| formula | symmetry | case | theory | phonon frequency below which 50% of the heat is carried for a grain size of 100 nm [cm-1] | phonon frequency below which 90% of the heat is carried for a grain size of 100 nm [cm-1] |
|---|---|---|---|---|---|
| CeSi3N5 | No. 19 | at a temperature of 600 K | r²SCAN | 82 | 472 |
| Ag2CuTaTe4 | No. 111 | at a temperature of 300 K | r²SCAN+rVV10 | 26 | 52 |
| Y2CuB4O10 | No. 14 | at a temperature of 600 K | r²SCAN | 102 | 728 |
| CdBeO2 | No. 33 | at a temperature of 600 K | r²SCAN | 76 | 454 |
| Ce3CuSiS7 | No. 173 | at a temperature of 600 K | r²SCAN | 42 | 111 |
| LiCa2SiN3 | No. 14 | at a temperature of 300 K | r²SCAN | 76 | 286 |
| Sc2Se3 | No. 12 | at a temperature of 600 K | r²SCAN | 60 | 154 |
| FeGe(BO3)2 | No. 2 | at a temperature of 600 K | r²SCAN+U | 126 | 338 |
| SrLa2O4 | No. 227 | at a temperature of 300 K | r²SCAN | 61 | 141 |
| ScAs3O9 | No. 9 | at a temperature of 300 K | r²SCAN | 44 | 212 |
| Li2BaSiSe4 | No. 121 | at a temperature of 600 K | r²SCAN+rVV10 | 49 | 109 |
| CaBi(BO3)2 | R-3 | at 300 K | r²SCAN | 72 | 199 |
| EuI2 | Pbca | at 300 K | r²SCAN+rVV10 | 27 | 79 |
| Mg2CdTe3 | No. 9 | at a temperature of 300 K | r²SCAN+rVV10 | 34 | 82 |
| KLuP2O7 | No. 14 | at a temperature of 300 K | r²SCAN | 46 | 383 |
| BaGa2Te2S2 | No. 66 | at a temperature of 300 K | r²SCAN+rVV10 | 43 | 177 |
| MgMnTeO6 | P312 | at 600 K | r²SCAN+U | 111 | 278 |
| Zn2SiS4 | I-42m | at 600 K | r²SCAN | 60 | 85 |
| NaYGeO4 | No. 62 | at a temperature of 600 K | r²SCAN | 77 | 219 |
| GaVO3 | No. 63 | at a temperature of 600 K | r²SCAN+U | 135 | 307 |
| Ba7Sn(BO3)6 | No. 148 | at a temperature of 600 K | r²SCAN | 39 | 143 |
| Na5Tb4Si4O16F | No. 82 | at a temperature of 300 K | r²SCAN | 54 | 240 |
| Ca2ZnN2 | No. 139 | at a temperature of 600 K | r²SCAN | 124 | 285 |
| ZnCo4O8 | No. 12 | at a temperature of 600 K | r²SCAN+U | 193 | 387 |
| A-type Eu2O3 | P-3m1 | at 300 K | r²SCAN | 83 | 279 |
| Ba2SnSb2 | No. 36 | at a temperature of 600 K | r²SCAN+rVV10 | 33 | 76 |
| BiMnO(PO4) | P21/c | at 300 K | r²SCAN+U | 45 | 243 |
| ErAsSe | No. 62 | at a temperature of 300 K | r²SCAN | 89 | 154 |
| Ga4TeSe3 | No. 186 | at a temperature of 300 K | r²SCAN+rVV10 | 61 | 100 |
| Gd3ZnAlS7 | No. 173 | at a temperature of 300 K | r²SCAN | 42 | 110 |
| CuGa5S8 | P-42m | at 600 K | r²SCAN | 56 | 115 |
| Co2SiO4 | No. 62 | at a temperature of 300 K | r²SCAN+U | 91 | 217 |